Simulation summary

* PbTe3 in P4/mmm: SCAN (remark: doubtful) near-Fermi-level density of states (DOS, window half-width ≈ 0.2 eV) 0.407 states/eV per atom, average Fermi velocity 11.03 10⁵ m/s